First-principles data

Within DFT-PBEsol, TaRu2 (Fd-3m, #227) is found to have a density of states within about 0.2 eV of the Fermi energy of 1.225 states/eV per atom.
NbRu2Al (Fm-3m, #225) (at 4.5 GPa) was studied in RPBE, where its density of states within about 0.2 eV of the Fermi energy equals 0.074 states/eV per atom.